Simulation summary

| formula | system | theory | remark | nuclear quadrupole coupling constant C_Q of ⁶⁷Zn [MHz] |
|---|---|---|---|---|
| amorphous InGaZnO4 of low density (4.75 g/cm³) | Zn atom (bonded to 4 O at 1.91 to 2.09 Å), defect-free, quenched sample 1 | LAK on r²SCAN geometries | such values missed their lab check; a learned potential made the glass | -25.7 |